DFT results

With MACE-MPA-0 (machine-learned potential), we obtain for HfIr₂Cu (space group P4/mmm) a K0 of 250 GPa.
With mBEEF, we obtain for LaCo2Al (space group R-3m) (on the lattice of LaPd2Al) a total magnetic moment per atom of 0.77 Bohr magnetons per atom.